* Ti2TaSi6 (0 0 1) surface (space group C222, no. 21), 13.1 Å film: optB86b-vdW DOS within ~0.2 eV of EF 0.553 states/eV per atom
* IrCoCuAl, (110) film, about 8 Å thick, with Ga for the outermost Al: HSE03 DOS within ~0.2 eV of EF 0.393 states/eV per atom, spin polarisation in the vicinity of the Fermi level -3.69 %, highest spin magnetic moment among all atomic sites 2.058 μ_B
* CaAuBi2 (space group P4/nmm, no. 129): HISS DOS within ~0.2 eV of EF 0.416 states/eV per atom
* VMnFeAl (1 1 0) surface (space group F-43m, no. 216), 4.0 Å film: DFT (r2SCAN) (remark: doubtful) DOS within ~0.2 eV of EF 0.493 states/eV per atom, spin polarisation in the vicinity of the Fermi level 10.07 %, highest spin magnetic moment among all atomic sites 3.378 μ_B
* CaScPt2Al (1 0 0) surface (space group I-4m2, no. 119), 6.2 Å film: r2SCAN+SOC DOS within ~0.2 eV of EF 0.510 states/eV per atom
* CrRu5Al4 (space group P4/mmm, no. 123): v2-sregTM DOS within ~0.2 eV of EF 0.712 states/eV per atom, spin polarisation in the vicinity of the Fermi level 18.00 %, highest spin magnetic moment among all atomic sites 1.432 μ_B
* ZrTe3 (space group P2_1/m, no. 11), two-dimensional crystal, 2 layers: rVV10 DOS within ~0.2 eV of EF 0.326 states/eV per atom
* Y3Al (space group Pm-3m), (111) surface, 5.4 Å film: r2SCAN+rVV10 (remark: doubtful) DOS within ~0.2 eV of EF 1.464 states/eV per atom
* CoSeS (space group P3m1, no. 156): DFT (r2SCAN) DOS within ~0.2 eV of EF 0.581 states/eV per atom, average band velocity magnitude at EF 4.178 10⁵ m/s
* LaScPd2Ga2 (10-10) surface (space group P-3m1, no. 164), 11.5 Å film: mBEEF (remark: doubtful) DOS within ~0.2 eV of EF 0.760 states/eV per atom
* CuGe (space group P6_3/mmc, no. 194): hybrid DFT (HSE06) DOS within ~0.2 eV of EF 0.288 states/eV per atom, average band velocity magnitude at EF 12.79 10⁵ m/s
* YNiZnSi2 (space group I-4m2): r2SCAN-L DOS within ~0.2 eV of EF 0.229 states/eV per atom
* RhNi3 (space group I4/mmm), (100) surface, 5.3 Å film: DFT-PBEsol DOS within ~0.2 eV of EF 1.636 states/eV per atom, spin polarisation in the vicinity of the Fermi level -44.47 %, highest spin magnetic moment among all atomic sites 0.822 μ_B
* Y5RuCu4 (space group P4/mmm), (110) surface, 4.8 Å film: DFT (r2SCAN) (remark: doubtful) DOS within ~0.2 eV of EF 0.771 states/eV per atom
* EuPtGe3 (1 0 0) surface (space group I4mm, no. 107), 6.7 Å film: hybrid DFT (HSE06) DOS within ~0.2 eV of EF 0.315 states/eV per atom, spin polarisation in the vicinity of the Fermi level 12.02 %, highest spin magnetic moment among all atomic sites 6.950 μ_B
* MgPd6Ga8 (10-11) surface (space group R-3, no. 148), 11.8 Å film: DFT (r2SCAN) DOS within ~0.2 eV of EF 0.284 states/eV per atom